Computed values

RbKAu2Se2 (space group Amm2) by PBEsol -> relative permittivity εr (electronic contribution, averaged over directions) 5.026, long-wavelength refractive index n∞ averaged over polarisation directions 2.242
Hf3PbO8 (space group Immm) by r2SCAN (remark: without LO-TO splitting) -> highest Γ-point phonon frequency 770 cm^-1
tetragonal Ba1 Mg1 O2 (space group #129), at 4 gigapascals by PBEsol -> V/N 14.3 Å³/atom
orthorhombic Al1 Ga1 In1 N3 (space group #25) by PBEsol -> formation enthalpy -0.63 eV per atom
tetragonal Ag1 Ru1 Sc1 Y1 (space group #99) by HSE06 -> formation enthalpy -0.54 eV per atom
trigonal Ba1 O6 Pb1 W1 (space group #149) by r2SCAN+rVV10 (remark: doubtful) -> hole effective mass mh* harmonically averaged over directions 4.635 m_0
SrCd2PbTeSe3 (space group Pm) by HSE06 (remark: without LO-TO splitting) -> highest Γ-point phonon frequency 196 cm^-1
monoclinic Ag1 Ge1 P3 Si1 (space group #8) by OFR2 -> formation enthalpy -0.06 eV per atom
tetragonal Mo1 Nb2 Ru1 (space group #123) by r2SCAN -> bulk modulus 241 GPa
tetragonal ordered NaBr0.5Cl0.5 (space group #123), superlattice period 3 + 3 by PBEsol -> computed energy gap 4.30 eV
monoclinic Cl3 H3 S1 Se2 Zr3 (space group #8) by MVS -> computed energy gap 2.38 eV
monoclinic C1 Si5 (space group #12) by revTPSS (remark: doubtful: it includes the strain energy of another functional's geometry) -> formation enthalpy 0.12 eV per atom
trigonal C1 Hf2 N4 W3 (space group #156) by PET-OMat-S (machine-learned potential) -> bulk modulus 318 GPa
zinc blende GaN (space group #216) by mBJ -> computed minimum vertical band gap 2.880 eV [observed: band gap = 3.3 eV (zincblende, 0 K)]
SrNb2O6 (space group C2/m) by PBEsol -> relative permittivity εr (electronic contribution, averaged over directions) 4.170, long-wavelength refractive index n∞ averaged over polarisation directions 2.042
orthorhombic Al1 Cs1 Se2 (space group #40), in the CsAlTe2 lattice by PBEsol (remark: without LO-TO splitting) -> highest Γ-point phonon frequency 400 cm^-1